Computed values

According to RPBE//r²SCAN+rVV10, the reaction O-H* + Ta(NMe2)5 → O-Ta(NMe2)4* + HNMe2 (first ligand exchange) on amorphous HfO2 surface bearing 6.7 OH groups per nm² (surface supercell of 1.19 nm²) (remark: r2SCAN+rVV10 missed its lab check on barriers; a barrierless path may exist; one patch of a glass that a learned potential made; the path ends above the lowest product, and the step's own rise may be far lower) has an overall reaction barrier, maximum energy rise from any state to a subsequent state, including product desorption of 1.69 eV.
According to HISS, the S-Zr pair (S_O–Zr_Si) in low quartz (silica) (M_tot = 0 μ_B at q = 0, M_tot = 1 μ_B at q = -1) (remark: such values missed their lab check) has an E_rel (q = 0, from the q = -1 geometry) of 1.29 eV, a S_HR in charge state 0, from the geometry of charge state -1 of 50, an accepting-mode phonon energy ħΩ for charge state 0, along the 0/-1 configuration coordinate of 20 meV, an E_rel (q = -1, from the q = 0 geometry) of 1.19 eV, a S_HR in charge state -1, from the geometry of charge state 0 of 42 and an accepting-mode phonon energy ħΩ for charge state -1, along the 0/-1 configuration coordinate of 22 meV.